- Ge₄SSeTe₂ [R3m], R3m ordered phase, 30% dissimilar pairs: r2SCAN hole effective mass mh* harmonically averaged over directions 0.386 m_e, relative energy vs. the R3m ordering with 20% heteroatomic pairs -1.112 meV atom⁻¹
- As₂Sn₂Te₅ [P3m1], P3m1 ordered phase, 36% dissimilar pairs: rev-vdW-DF2 density of states within about 0.4 eV of the Fermi energy 0.208 states/eV per atom, relative energy vs. the P3̄m1 ordering with 29% heteroatomic pairs 3.714 meV atom⁻¹
- BiCd₂Cs₂P [P4mm]: LDA (remark: without LO-TO splitting) highest phonon wavenumber at q = 0 (without LO–TO splitting) 225 1/cm
- sodium beryllium lead phosphide (Na₂BePbP₂) [P3m1]: HSE06 calculated minimum direct band gap 1.201 eV, hole effective mass mh* harmonically averaged over directions 0.271 m_e
- MnPt₆In intermetallic [P4/mmm], +3.6% [110]/[001] shear strain: r2SCAN average nearest-neighbor distance 2.748 Å, minimum first-shell distance around Pt 2.728 Å, largest Pt–ligand distance in the first coordination shell 2.900 Å
- HfPtMn intermetallic [I4mm]: PBEsol net magnetic moment μ 0.0 μB per atom
- In3AsS3 [Cm]: PBEsol (remark: doubtful: the gap is so narrow that the bands may be inverted) hole effective mass mh* harmonically averaged over directions 0.634 m_e
- CaIn₂ intermetallic [P6₃/mmc]: PBEsol volume 26 Å³ per atom